Computed values

[r2SCAN] IrSi (space group Pnma), copper impurity atoms dissolved, rich limits set by the pure elements or spontaneous vacancies, ignoring other compounds (remark: not checked against measurements): equilibrium interstitial diffusion activation energy Q in the Ir-rich limit, measured from its lowest-energy site = 1.93 eV, equilibrium interstitial diffusion activation energy Q in the Si-rich limit, measured from its lowest-energy site = 3.39 eV
[r2SCAN] V2N (space group P-31m), cadmium impurity atoms dissolved, rich limits set by the pure elements or spontaneous vacancies, ignoring other compounds (remark: not checked against measurements): equilibrium interstitial diffusion activation energy Q in the V-rich limit, measured from its lowest-energy site = 5.10 eV, equilibrium interstitial diffusion activation energy Q in the N-rich limit, measured from its lowest-energy site = 6.74 eV